Simulation summary

r²SCAN gives C<sub>6</sub>H<sub>11</sub>NO<sub>3</sub> in P2<sub>1</sub>, No. 4 an electronic band gap at the r2SCAN level without SOC of 5.67 eV.

r²SCAN predicts that KNaMgCl<sub>4</sub> in P2<sub>1</sub>/m, No. 11 has an electronic band gap at the r2SCAN level without SOC of 5.74 eV.

r²SCAN predicts that LiAgGeO<sub>3</sub> in Pnma, No. 62 has an electronic band gap at the r2SCAN level without SOC of 1.55 eV.

r²SCAN predicts that C<sub>7</sub>H<sub>7</sub>Cl<sub>2</sub>NO<sub>2</sub>S in P-1, No. 2 has an electronic band gap at the r2SCAN level without SOC of 3.71 eV.